Computed values

Crystal & Symmetry & Method & Result \\
\hline
rhombohedral WHf$_{7}$Sc$_{8}$N$_{16}$ & No. 166 & r²SCAN & volume 11.3 Å³ per atom \\
rhombohedral YKTe$_{2}$ & No. 166 & HSE & theoretical electronic band gap 2.02 eV \\